Simulation summary

Q: What does r2SCAN give for CaYCu$_{2}$Ge$_{2}$ (P$\bar{3}$m1, No. 164)?
A: The per-atom electron population of the occupied Y(4d) states is 2.0, the E$_{F}$-referenced center of mass of the occupied Y 4d partial DOS is -2.39 eV, the per-atom electron population of the occupied Cu(3d) states is 9.7, the E$_{F}$-referenced center of mass of the occupied Cu 3d partial DOS is -3.06 eV, the per-atom electron population of the occupied Ge(4s) states is 1.5 and the E$_{F}$-referenced center of mass of the occupied Ge 4s partial DOS is -8.43 eV.

Task: estimate the r2SCAN result for Y$_{3}$Cu$_{4}$Al$_{7}$ (C2/m, No. 12).
Answer: per-atom electron population of the occupied Y(4d) states 2.3, E$_{F}$-referenced center of mass of the occupied Y 4d partial DOS -2.23 eV, per-atom electron population of the occupied Cu(3d) states 9.7, E$_{F}$-referenced center of mass of the occupied Cu 3d partial DOS -3.39 eV, per-atom electron population of the occupied Al(3p) states 2.4 and E$_{F}$-referenced center of mass of the occupied Al 3p partial DOS -2.94 eV

Q: What does r²SCAN+rVV10 give for C$_{16}$H$_{14}$I$_{2}$N$_{2}$ (P2$_{1}$/c, No. 14)?
A: The per-atom electron population of the occupied I(5p) states is 4.9 and the occupied I 5p band centre relative to the VBM is -1.32 eV.

Q: What does r²SCAN+rVV10 give for C$_{13}$H$_{9}$Cl$_{2}$N$_{5}$ (P$\bar{1}$, No. 2)?
A: The per-atom electron population of the occupied Cl(3p) states is 5.0 and the occupied Cl 3p band centre relative to the VBM is -3.54 eV.

Task: estimate the r2SCAN result for Sr3VO6 (Cmc21).
Answer: per-atom electron population of the occupied V(3d) states 3.0, occupied V 3d band centre relative to the VBM -3.69 eV, per-atom electron population of the occupied O(2p) states 5.0 and occupied O 2p band centre relative to the VBM -2.01 eV

Q: What does r2SCAN give for BaSn$_{4}$Bi (Immm, No. 71)?
A: The per-atom electron population of the occupied Ba(5p) states is 6.0, the E$_{F}$-referenced center of mass of the occupied Ba 5p partial DOS is -13.86 eV, the per-atom electron population of the occupied Sn(5s) states is 1.6, the E$_{F}$-referenced center of mass of the occupied Sn 5s partial DOS is -6.92 eV, the per-atom electron population of the occupied Sn(5p) states is 2.7 and the E$_{F}$-referenced center of mass of the occupied Sn 5p partial DOS is -2.56 eV.

Q: What does r2SCAN give for BaNiIO$_{6}$ (P312, No. 149)?
A: The per-atom electron population of the occupied O(2p) states is 4.9 and the occupied O 2p band centre relative to the VBM is -3.48 eV.

Task: estimate the r2SCAN result for Y$_{2}$Ni$_{3}$RhSi$_{4}$ (P$\bar{4}$m2, No. 115).
Answer: per-atom electron population of the occupied Si(3p) states 3.0 and E$_{F}$-referenced center of mass of the occupied Si 3p partial DOS -3.80 eV